r2SCAN gives BaSrH2I2 (space group P4mm) a density of 4.79 g/cm3 and an atomisation energy per atom of 3.23 eV/atom.